crystal  space group  system  theory  volume [Å³/atom]
ScTi2N3  P-3m1  -  r2SCAN+SOC  10
Au2In  Pnma  -  PET-OMat-S (machine-learned potential)  20
Ba2SrAl2As4  C2/m  -  N12  27
Pb3SeTe2  I4/mmm  at 3 gigapascals  DFT-PBEsol  30
Cu4Ge2Se3S3  Pmm2  Pmm2 chemical order, 50% hetero-pairs  DFT-PBEsol  20
Hf2NbSe6  C2/m  -  rev-vdW-DF2  24
Ta3NbRu4  I4/mmm  -  PET-MAD-S 1.6 (machine-learned potential)  16
WMn2Ge  P4/mmm  +2.25% biaxial strain parallel to (001)  r2SCAN-L  13
SnWO5  C2  +1% uniaxial strain along [010]  DFT-r2SCAN  12
SrB2PbSe6  R-3  -  DFT-PBEsol  28
Mg4RhPd2Ag  R-3m  +1.5% biaxial strain in the (11-20) plane  DFT-r2SCAN  16
Pd6Cd  R-3  -  GFN1-xTB (tight binding)  16